Simulation summary

GaGeS in R-3m was studied in HSE06, where its theoretical layer band gap equals 0.93 eV. InSbSe3 in Cmc21 was studied in HSE06, where its theoretical layer band gap equals 0.83 eV. Within r2SCAN+rVV10, orthorhombic ZnBrCl in #25 is found to have a theoretical layer band gap of 4.04 eV and a theoretical layer least direct gap of 4.21 eV. InBr3 in R-3 was studied in HSE06, where its theoretical layer band gap equals 4.22 eV. Within HSE06, orthorhombic ThBrCl<sub>3</sub> in #63 is found to have a theoretical layer band gap of 4.31 eV. Within HSE06, SnO in Cmce is found to have a theoretical layer band gap of 2.96 eV. Within r2SCAN+rVV10, TaPdTe2 in P21/c is found to have a theoretical layer band gap of 0.00 eV. Within HSE06, trigonal TiP<sub>2</sub>O<sub>6</sub>F<sub>2</sub> in #164 is found to have a theoretical layer band gap of 4.11 eV. Within HSE06, FeF4 in P21/c is found to have a theoretical layer band gap of 3.17 eV. Within HSE06, monoclinic PdSb<sub>2</sub>S<sub>4</sub> in #14 is found to have a theoretical layer band gap of 2.50 eV. rhombohedral MgAsSe<sub>3</sub> in #148 was studied in HSE06, where its theoretical layer band gap equals 2.41 eV. Within HSE06, monoclinic indium(III) sulfide in #12 is found to have a theoretical layer band gap of 2.22 eV. Within r2SCAN+rVV10, Ba2PtZn in R3m is found to have a theoretical layer band gap of 0.00 eV. Within HSE06, monoclinic zinc molybdate in #15 is found to have a theoretical layer band gap of 4.51 eV. Within HSE06, orthorhombic ScSBr in #59 is found to have a theoretical layer band gap of 3.21 eV. Within HSE06, monoclinic MgPuCl<sub>6</sub> in #12 is found to have a theoretical layer band gap of 2.62 eV. AlPoCl in Pnnm was studied in HSE06, where its theoretical layer band gap equals 3.27 eV. Within r2SCAN+rVV10, rhombohedral Sr<sub>2</sub>IBr<sub>3</sub> in #166 is found to have a theoretical layer band gap of 5.27 eV and a theoretical layer band gap with spin-orbit coupling of 4.99 eV. Within HSE06, monoclinic InCrBr<sub>6</sub> in #5 is found to have a theoretical layer band gap of 3.40 eV. Within r2SCAN+rVV10, rhombohedral Zr<sub>5</sub>As<sub>2</sub>Te<sub>4</sub> in #166 is found to have a theoretical layer band gap of 0.00 eV. Ca[B(OH)4]2 in P-1 was studied in HSE06, where its theoretical layer band gap equals 6.17 eV. monoclinic CaNpBr<sub>6</sub> in #12 was studied in HSE06, where its theoretical layer band gap equals 2.92 eV. PdPoBr2 in P21/m was studied in HSE06, where its theoretical layer band gap equals 1.59 eV. monoclinic NpGeI<sub>6</sub> in #12 was studied in HSE06, where its theoretical layer band gap equals 1.57 eV.